Simulation summary

Fm-3m PbSe(100) on Pm-3m KMnF3(100) / r²SCAN+rVV10 with HSE06 band edges / valence band offset ΔE<sub>v</sub> (positive if lower in KMnF<sub>3</sub>) 1.34 eV / conduction band offset ΔE<sub>c</sub> (positive if lower in KMnF<sub>3</sub>) -3.43 eV
Fm-3m BaO(100) on P-3m1 Sm2O2Se(01-11) / r²SCAN+rVV10 with HSE06 band edges (remark: 4f levels left out) / valence band offset ΔE<sub>v</sub> (positive if lower in Sm<sub>2</sub>O<sub>2</sub>Se) -1.70 eV / conduction band offset ΔE<sub>c</sub> (positive if lower in Sm<sub>2</sub>O<sub>2</sub>Se) -1.45 eV